First-principles data

Compound & Case & Method & Surface energy [J m-2] \\
\hline
grattarolaite (Fe₃O₃(PO₄)) & (112̄0) surface & r2SCAN meta-GGA & 1.04 \\